{"formula": "rutile TiO2", "sg": "P42/mnm", "case": "Mn on Ti's site, charge +1, spin 2, about C1 symmetry", "xc": "PBEsol on HSE06 geometries", "remark": "a lower, rearranged state exists", "sum of Mn atomic spin populations [electrons]": 2.61, "sum of O atomic spin populations [electrons]": 1.39, "sum of Ti atomic spin populations [electrons]": 0.01}